| crystal | space group | case | theory | remark | result |
|---|---|---|---|---|---|
| MgIr2 | P63/mmc | r2SCAN structure | HSE06 + Boltzmann transport with a constant relaxation time | the same calculation in r2SCAN missed its lab check on Hall coefficients for a constant mean free path | ordinary R_H (B ∥ a, B → 0, 295 K) 1.79 ×10⁻¹⁰ m³/C; ordinary weak-field Hall coefficient at 295 K with the field along the c axis (negative for electron-like carriers) 3.80 ×10⁻¹⁰ m³/C; directional mean of the ordinary Hall coefficient for ω_cτ ≪ 1 at 295 K (R_H < 0 for electrons) 2.46 ×10⁻¹⁰ m³/C |
| SrAlGe | P-6m2, No. 187 | crystal structure from r2SCAN | r²SCAN + Boltzmann transport with a constant relaxation time | this method missed its lab check on Hall coefficients for a constant mean free path; the lattice has imaginary phonons at 295 K in one or more functionals; the mean Hall coefficient's sign depends on the scattering that is assumed | ordinary R_H (B ∥ a, B → 0, 295 K) 0.596 ×10⁻¹⁰ m³/C; ordinary weak-field Hall coefficient at 295 K with the field along the c axis (negative for electron-like carriers) -0.369 ×10⁻¹⁰ m³/C; directional mean of the ordinary Hall coefficient for ω_cτ ≪ 1 at 295 K (R_H < 0 for electrons) 0.274 ×10⁻¹⁰ m³/C |
| ZrAuGa | P-6m2 | r2SCAN structure | HSE06 + Boltzmann transport with a constant relaxation time | the same calculation in r2SCAN missed its lab check on Hall coefficients for a constant mean free path; the mean Hall coefficient's sign depends on the scattering that is assumed | ordinary R_H (B ∥ a, B → 0, 295 K) 24.4 ×10⁻¹⁰ m³/C; ordinary weak-field Hall coefficient at 295 K with the field along the c axis (negative for electron-like carriers) 55.5 ×10⁻¹⁰ m³/C; directional mean of the ordinary Hall coefficient for ω_cτ ≪ 1 at 295 K (R_H < 0 for electrons) 34.8 ×10⁻¹⁰ m³/C |
| TiPdGe | Pnma, No. 62 | r²SCAN geometry, b < a < c setting | PBEsol + Boltzmann transport with a constant relaxation time | the same calculation in r2SCAN missed its lab check on Hall coefficients for a constant mean free path | ordinary R_H (B ∥ a, B → 0, 295 K) -32.9 ×10⁻¹⁰ m³/C; ordinary Hall coefficient R_0 at 295 K in a weak field parallel to b (negative for electron-like carriers) 53.6 ×10⁻¹⁰ m³/C; ordinary weak-field Hall coefficient at 295 K with the field along the c axis (negative for electron-like carriers) -0.002 ×10⁻¹⁰ m³/C; directional mean of the ordinary Hall coefficient for ω_cτ ≪ 1 at 295 K (R_H < 0 for electrons) 6.90 ×10⁻¹⁰ m³/C |
| CeMg2Si2-type BaPd2As2 | - | crystal structure from r2SCAN | HSE06 + Boltzmann transport with a constant relaxation time | the same calculation in r2SCAN missed its lab check on Hall coefficients for a constant mean free path | ordinary R_H (B ∥ a, B → 0, 295 K) 3.44 ×10⁻¹⁰ m³/C; ordinary weak-field Hall coefficient at 295 K with the field along the c axis (negative for electron-like carriers) -0.495 ×10⁻¹⁰ m³/C; directional mean of the ordinary Hall coefficient for ω_cτ ≪ 1 at 295 K (R_H < 0 for electrons) 2.13 ×10⁻¹⁰ m³/C |
| Sr3Al2Si2 | Immm, No. 71 | relaxed using the r2SCAN functional, a the shortest axis and c the longest | HSE06 + Boltzmann transport with a constant relaxation time | the same calculation in r2SCAN missed its lab check on Hall coefficients for a constant mean free path; a component's sign depends on the scattering that is assumed; so anisotropic that a polycrystal's value can lie far from the mean | ordinary R_H (B ∥ a, B → 0, 295 K) 6.88 ×10⁻¹⁰ m³/C; ordinary Hall coefficient R_0 at 295 K in a weak field parallel to b (negative for electron-like carriers) 0.758 ×10⁻¹⁰ m³/C; ordinary weak-field Hall coefficient at 295 K with the field along the c axis (negative for electron-like carriers) 4.98 ×10⁻¹⁰ m³/C; directional mean of the ordinary Hall coefficient for ω_cτ ≪ 1 at 295 K (R_H < 0 for electrons) 4.20 ×10⁻¹⁰ m³/C |
| LaPt4Ge12 | Im-3 | r2SCAN structure | LAK + Boltzmann transport with a constant mean free path | the same calculation in r2SCAN missed its lab check | ordinary R_H at 295 K (low-field limit, negative if electron-like) 2.93 ×10⁻¹⁰ m³/C |
| ScCuSi | P-62m, No. 189 | crystal structure from r2SCAN | HSE06 + Boltzmann transport with a constant relaxation time | the same calculation in r2SCAN missed its lab check on Hall coefficients for a constant mean free path; so anisotropic that a polycrystal's value can lie far from the mean | ordinary R_H (B ∥ a, B → 0, 295 K) -5.24 ×10⁻¹⁰ m³/C; ordinary weak-field Hall coefficient at 295 K with the field along the c axis (negative for electron-like carriers) 34.2 ×10⁻¹⁰ m³/C; directional mean of the ordinary Hall coefficient for ω_cτ ≪ 1 at 295 K (R_H < 0 for electrons) 7.90 ×10⁻¹⁰ m³/C |
| BaSb2 | P2_1/m, No. 11 | r²SCAN geometry, b < a < c setting | HSE06 + Boltzmann transport with a constant mean free path | the same calculation in r2SCAN missed its lab check; without dispersion, so weakly bound layers or chains may lie too far apart; its Fermi surface is small, so slight doping could change this greatly; this method found a gap on its coarse mesh, which may be false | directional mean of the ordinary Hall coefficient for ω_cτ ≪ 1 at 295 K (R_H < 0 for electrons) -1040 ×10⁻¹⁰ m³/C |
| LiCu2Si | Fm-3m, No. 225 | crystal structure from r2SCAN | HSE06 + Boltzmann transport with a constant mean free path | the same calculation in r2SCAN missed its lab check | ordinary R_H at 295 K (low-field limit, negative if electron-like) 1.63 ×10⁻¹⁰ m³/C |
| LaRu2As2 | I4/mmm, No. 139 | crystal structure from r2SCAN | HSE06 + Boltzmann transport with a constant relaxation time | the same calculation in r2SCAN missed its lab check on Hall coefficients for a constant mean free path; so anisotropic that a polycrystal's value can lie far from the mean | ordinary R_H (B ∥ a, B → 0, 295 K) 2.92 ×10⁻¹⁰ m³/C; ordinary weak-field Hall coefficient at 295 K with the field along the c axis (negative for electron-like carriers) -3.92 ×10⁻¹⁰ m³/C; directional mean of the ordinary Hall coefficient for ω_cτ ≪ 1 at 295 K (R_H < 0 for electrons) 0.638 ×10⁻¹⁰ m³/C |
| LaMg4Cu | P-62m, No. 189 | crystal structure from r2SCAN | r²SCAN + Boltzmann transport with a constant mean free path | this method missed its lab check; so anisotropic that a polycrystal's value can lie far from the mean | ordinary R_H (B ∥ a, B → 0, 295 K) 1.50 ×10⁻¹⁰ m³/C; ordinary weak-field Hall coefficient at 295 K with the field along the c axis (negative for electron-like carriers) 8.24 ×10⁻¹⁰ m³/C; directional mean of the ordinary Hall coefficient for ω_cτ ≪ 1 at 295 K (R_H < 0 for electrons) 3.75 ×10⁻¹⁰ m³/C |
| Ba3Ir4Ge16 | I4/mmm, No. 139 | crystal structure from r2SCAN | r²SCAN + spin-orbit coupling + Boltzmann transport with a constant relaxation time | the same calculation in r2SCAN missed its lab check on Hall coefficients for a constant mean free path; a component's sign depends on the scattering that is assumed | ordinary R_H (B ∥ a, B → 0, 295 K) 17.9 ×10⁻¹⁰ m³/C; ordinary weak-field Hall coefficient at 295 K with the field along the c axis (negative for electron-like carriers) 3.73 ×10⁻¹⁰ m³/C; directional mean of the ordinary Hall coefficient for ω_cτ ≪ 1 at 295 K (R_H < 0 for electrons) 13.2 ×10⁻¹⁰ m³/C |
| Sc4Ir7Ge6 | Im-3m, No. 229 | crystal structure from r2SCAN | HSE06 + Boltzmann transport with a constant mean free path | the same calculation in r2SCAN missed its lab check | ordinary R_H at 295 K (low-field limit, negative if electron-like) -1.14 ×10⁻¹⁰ m³/C |
| CaRh2Ge2 | I4/mmm, No. 139 | crystal structure from r2SCAN | r²SCAN + Boltzmann transport with a constant mean free path | this method missed its lab check; the mean Hall coefficient's sign depends on the scattering that is assumed; the bands' parts of the mean Hall coefficient nearly cancel, so unequal scattering could change even its sign | ordinary R_H (B ∥ a, B → 0, 295 K) 2.49 ×10⁻¹⁰ m³/C; ordinary weak-field Hall coefficient at 295 K with the field along the c axis (negative for electron-like carriers) -5.02 ×10⁻¹⁰ m³/C; directional mean of the ordinary Hall coefficient for ω_cτ ≪ 1 at 295 K (R_H < 0 for electrons) -0.011 ×10⁻¹⁰ m³/C |
| ZrCuSiAs | P4/nmm, No. 129 | crystal structure from r2SCAN | r²SCAN + Boltzmann transport with a constant mean free path | this method missed its lab check; a component's sign depends on the scattering that is assumed; the bands' parts of the mean Hall coefficient nearly cancel, so unequal scattering could change even its sign; so anisotropic that a polycrystal's value can lie far from the mean | ordinary R_H (B ∥ a, B → 0, 295 K) -9.64 ×10⁻¹⁰ m³/C; ordinary weak-field Hall coefficient at 295 K with the field along the c axis (negative for electron-like carriers) -0.929 ×10⁻¹⁰ m³/C; directional mean of the ordinary Hall coefficient for ω_cτ ≪ 1 at 295 K (R_H < 0 for electrons) -6.74 ×10⁻¹⁰ m³/C |
| SrNi2P4 | Fddd, No. 70 | relaxed using the r2SCAN functional, a the shortest axis and c the longest | HSE06 + Boltzmann transport with a constant relaxation time | the same calculation in r2SCAN missed its lab check on Hall coefficients for a constant mean free path | ordinary R_H (B ∥ a, B → 0, 295 K) 1.28 ×10⁻¹⁰ m³/C; ordinary Hall coefficient R_0 at 295 K in a weak field parallel to b (negative for electron-like carriers) -5.96 ×10⁻¹⁰ m³/C; ordinary weak-field Hall coefficient at 295 K with the field along the c axis (negative for electron-like carriers) 6.00 ×10⁻¹⁰ m³/C; directional mean of the ordinary Hall coefficient for ω_cτ ≪ 1 at 295 K (R_H < 0 for electrons) 0.441 ×10⁻¹⁰ m³/C |
| SrPdAs | P63/mmc | r2SCAN structure | HSE06 + Boltzmann transport with a constant mean free path | the same calculation in r2SCAN missed its lab check; so anisotropic that a polycrystal's value can lie far from the mean; numerically unsure, as it hardly conducts in one direction | ordinary R_H (B ∥ a, B → 0, 295 K) 7.19 ×10⁻¹⁰ m³/C; ordinary weak-field Hall coefficient at 295 K with the field along the c axis (negative for electron-like carriers) 4.41 ×10⁻¹⁰ m³/C; directional mean of the ordinary Hall coefficient for ω_cτ ≪ 1 at 295 K (R_H < 0 for electrons) 6.26 ×10⁻¹⁰ m³/C |
| W3CoB3 | Cmcm, No. 63 | relaxed using the r2SCAN functional, a the shortest axis and c the longest | r²SCAN + spin-orbit coupling + Boltzmann transport with a constant relaxation time | the same calculation in r2SCAN missed its lab check on Hall coefficients for a constant mean free path; the mean Hall coefficient's sign depends on the scattering that is assumed | ordinary R_H (B ∥ a, B → 0, 295 K) 9.51 ×10⁻¹⁰ m³/C; ordinary Hall coefficient R_0 at 295 K in a weak field parallel to b (negative for electron-like carriers) 1.58 ×10⁻¹⁰ m³/C; ordinary weak-field Hall coefficient at 295 K with the field along the c axis (negative for electron-like carriers) -6.01 ×10⁻¹⁰ m³/C; directional mean of the ordinary Hall coefficient for ω_cτ ≪ 1 at 295 K (R_H < 0 for electrons) 1.69 ×10⁻¹⁰ m³/C |
| KAu4Sn6 | Fddd, No. 70 | relaxed using the r2SCAN functional, a the shortest axis and c the longest | r²SCAN + Boltzmann transport with a constant relaxation time | this method missed its lab check on Hall coefficients for a constant mean free path; so anisotropic that a polycrystal's value can lie far from the mean | ordinary R_H (B ∥ a, B → 0, 295 K) 7.84 ×10⁻¹⁰ m³/C; ordinary Hall coefficient R_0 at 295 K in a weak field parallel to b (negative for electron-like carriers) 11.0 ×10⁻¹⁰ m³/C; ordinary weak-field Hall coefficient at 295 K with the field along the c axis (negative for electron-like carriers) 1.76 ×10⁻¹⁰ m³/C; directional mean of the ordinary Hall coefficient for ω_cτ ≪ 1 at 295 K (R_H < 0 for electrons) 6.88 ×10⁻¹⁰ m³/C |
| Sr3Tl5 | Cmcm | r2SCAN structure, axes b < a < c | LAK + Boltzmann transport with a constant mean free path | the same calculation in r2SCAN missed its lab check; a component's sign depends on the scattering that is assumed | ordinary R_H (B ∥ a, B → 0, 295 K) -3.12 ×10⁻¹⁰ m³/C; ordinary Hall coefficient R_0 at 295 K in a weak field parallel to b (negative for electron-like carriers) -7.34 ×10⁻¹⁰ m³/C; ordinary weak-field Hall coefficient at 295 K with the field along the c axis (negative for electron-like carriers) 0.522 ×10⁻¹⁰ m³/C; directional mean of the ordinary Hall coefficient for ω_cτ ≪ 1 at 295 K (R_H < 0 for electrons) -3.31 ×10⁻¹⁰ m³/C |
| Hf2PbC | P63/mmc | r2SCAN structure | LAK + Boltzmann transport with a constant relaxation time | the same calculation in r2SCAN missed its lab check on Hall coefficients for a constant mean free path; so anisotropic that a polycrystal's value can lie far from the mean | ordinary R_H (B ∥ a, B → 0, 295 K) -4.21 ×10⁻¹⁰ m³/C; ordinary weak-field Hall coefficient at 295 K with the field along the c axis (negative for electron-like carriers) -0.994 ×10⁻¹⁰ m³/C; directional mean of the ordinary Hall coefficient for ω_cτ ≪ 1 at 295 K (R_H < 0 for electrons) -3.14 ×10⁻¹⁰ m³/C |
| CaCdPb | P-62m, No. 189 | crystal structure from r2SCAN | PBEsol + Boltzmann transport with a constant relaxation time | the same calculation in r2SCAN missed its lab check on Hall coefficients for a constant mean free path; a component's sign depends on the scattering that is assumed | ordinary R_H (B ∥ a, B → 0, 295 K) -10.2 ×10⁻¹⁰ m³/C; ordinary weak-field Hall coefficient at 295 K with the field along the c axis (negative for electron-like carriers) 1.94 ×10⁻¹⁰ m³/C; directional mean of the ordinary Hall coefficient for ω_cτ ≪ 1 at 295 K (R_H < 0 for electrons) -6.12 ×10⁻¹⁰ m³/C |
| LuNiPb | P-62m, No. 189 | crystal structure from r2SCAN | r²SCAN + spin-orbit coupling + Boltzmann transport with a constant mean free path | the same calculation in r2SCAN missed its lab check; so anisotropic that a polycrystal's value can lie far from the mean | ordinary R_H (B ∥ a, B → 0, 295 K) 0.676 ×10⁻¹⁰ m³/C; ordinary weak-field Hall coefficient at 295 K with the field along the c axis (negative for electron-like carriers) 30.1 ×10⁻¹⁰ m³/C; directional mean of the ordinary Hall coefficient for ω_cτ ≪ 1 at 295 K (R_H < 0 for electrons) 10.5 ×10⁻¹⁰ m³/C |